GeHf (#63) was studied in HSE12s, where its electronic density of states near the Fermi level (within about 0.2 eV) equals 0.299 states/eV per atom.
Within r2SCAN+D3(BJ), ordered Si$_{0.75}$Ge$_{0.25}$O$_{2}$ (#47) (remark: without LO-TO splitting) is found to have a highest optical phonon frequency at Γ of 955 cm^-1.